Formula; Space group; Theory; Result
TiRh₅Zn₄; P4/mmm; r2SCAN; product of resistivity and electron mean free path along the least favourable axis 16.3 ×10⁻¹⁶ Ω m²
CaRhZn₁₁; C2/m; r2SCAN; product of resistivity and electron mean free path along the least favourable axis 16.7 ×10⁻¹⁶ Ω m²
V₄InC₂P; P-6m2; r2SCAN; product of resistivity and electron mean free path along the least favourable axis 26.3 ×10⁻¹⁶ Ω m²
Ag₃TcCl₈; C222; r2SCAN+rVV10; "product of resistivity and electron mean free path along the least favourable axis 947 ×10⁻¹⁶ Ω m²; spin polarization P of the electric current 3 %"